DFT results

crystal; functional; remark; transition-state Zr–F bond length for the bond being broken [angstrom]; TS Al···F distance (bond formation) [angstrom]; ν_imag of the transition state (magnitude, slab frozen) [cm-1]; net Bader charge of the adsorbate at the transition state [e]
the reaction Al(C2H5)2* + ZrF4* → Al(C2H5)2F* + ZrF3* on Al-terminated D023-ZrAl3(110); rev-vdW-DF2; a reactant or product has no intact minimum; 3.14; 1.94; 16; -1.38